First-principles data

crystal; method; Hirshfeld charge on the Ta in the first reactant [e]; Si-H distance (reacting bond in the second reactant) [Å]; Si-H Mayer bond order (reacting bond in the second reactant); Hirshfeld charge on the Si in the second reactant [e]
gas-phase oxidative addition TaHCp2 + SiH4 → TaH2(SiH3)Cp2; ωB97X-D3(BJ); 0.24; 1.48; 0.96; 0.29